First-principles data

Fm-3m Na2Se(111) on Pmn21 Ag3PSe4(010); r²SCAN+rVV10 with HSE06 band edges; valence offset (film less substrate) 0.00 eV; conduction offset (film less substrate) 1.62 eV
Pna21 ZnGeN2(010) on P41212 SiO2(101); r²SCAN+rVV10 with HSE06 band edges; valence offset (film less substrate) 1.55 eV; conduction offset (film less substrate) -2.74 eV
I-42d ZnGeAs2(100) on P-4m2 AlInAs2(001) [zincblende (100)], lattice match 3; r²SCAN+rVV10 (remark: not checked against measurements); valence offset (film less substrate) 0.36 eV; conduction offset (film less substrate) -0.18 eV
P21 HfZrO4(10-2) [ferroelectric hafnia (210)] on Pnna BiTaO4(010); r²SCAN+rVV10 with HSE06 band edges; valence offset (film less substrate) -0.27 eV; conduction offset (film less substrate) 1.23 eV